Pt/Al(111) (single adatom, B step, triangular microfacet) by transition-state theory on r2SCAN+rVV10 (remark: this method missed its lab check on barriers; the adatom is metastable, as it's lower once it enters or rearranges the surface; the prefactor is assumed, and may be tenfold off; only a scale, as the barrier is under 3 kT) => step-edge exchange rate per path for adatom descent at 25 °C 1.7e+11 s⁻¹, step-edge exchange rate per path for adatom descent at 100 °C 2.8e+11 s⁻¹, step-edge exchange rate per path for adatom descent at 250 °C 5e+11 s⁻¹, step-edge exchange rate per path for adatom descent at 400 °C 7e+11 s⁻¹